Calculated properties

Task: estimate the PBEsol result for Hf$_{2}$SnVO$_{8}$ (Cmm2) (remark: without LO-TO splitting).
Answer: top zone-centre optical mode 778 cm^-1